formula  symmetry  case  functional  remark  substitution energy [eV]
G-phase MnAl₁₂  -  lithium incorporated on the manganese sublattice (Li_Mn), 1 of 4 replaced  rSCAN  doubtful: it includes the strain energy of another functional's geometry  1.7
ZrSiS  P4/nmm, tetragonal  antimony incorporated on the silicon sublattice (Sb_Si), 1 of 8 replaced  SCAN  doubtful: it includes the strain energy of another functional's geometry  1.3